Computed values

Q: What does r2SCAN meta-GGA give for boron at the Σ19 (331)[1-10] symmetric tilt grain boundary in fcc copper (interstitial, 3.59 solute atoms per nm²)?
A: The shortest boron-copper distance is 2.09 Å, the shortest B–B interatomic distance is 2.53 Å, the QTAIM (Bader) atomic charge of the B solute is -0.29 e and the normal expansion relative to the clean grain boundary is 0.17 Å.